Computed values

W3TiC2Ge2 (P3m1) by GGA-PBEsol → density of electronic states g(E) within roughly 0.2 eV on either side of the Fermi level 0.381 states/eV per atom, Voigt–Reuss–Hill shear modulus 98.00 GPa, Young's modulus E in the Hill approximation 256.9 GPa, single-crystal elastic constant C11 323.3 GPa, single-crystal elastic constant C12 158.6 GPa, single-crystal elastic constant C13 189.6 GPa
Nb2C (P-3m1), +1.2% shear strain between [1-100] and [11-20] by MS-PBEl → density of electronic states g(E) within roughly 0.2 eV on either side of the Fermi level 0.396 states/eV per atom, mean magnitude of the group velocity on the Fermi surface 3.084 10⁵ m/s, elastic strain energy 0.847 meV/atom, shearing stress 1.613 GPa
RhFe7 (Fm-3m, cubic), constrained to the RhNi7 lattice by GGA-PBEsol → density of electronic states g(E) within roughly 0.2 eV on either side of the Fermi level 1.643 states/eV per atom, near-EF spin polarization 14.86 %, maximum spin magnetic moment on a single atom 1.149 μ_B
HfHgGa2 (P4/mmm, tetragonal) by HSE06 hybrid DFT → density of electronic states g(E) within roughly 0.2 eV on either side of the Fermi level 0.279 states/eV per atom, mean magnitude of the group velocity on the Fermi surface 8.613 10⁵ m/s
InB3P3As (Cm), at 4 GPa by r2SCAN meta-GGA → density of electronic states g(E) within roughly 0.2 eV on either side of the Fermi level 0.032 states/eV per atom
TiMn2Te6 (P-3m1, trigonal) by mBEEF → density of electronic states g(E) within roughly 0.2 eV on either side of the Fermi level 0.454 states/eV per atom, near-EF spin polarization 61.81 %, maximum spin magnetic moment on a single atom 3.545 μ_B
YGe2 (I41/amd, tetragonal) by HSE06 hybrid DFT → density of electronic states g(E) within roughly 0.2 eV on either side of the Fermi level 0.290 states/eV per atom
Hf3VCo4 (P4/mmm, tetragonal), (001) plane strained biaxially by +2% by HSE06 hybrid DFT → density of electronic states g(E) within roughly 0.2 eV on either side of the Fermi level 0.284 states/eV per atom, near-EF spin polarization 50.12 %, maximum spin magnetic moment on a single atom 1.666 μ_B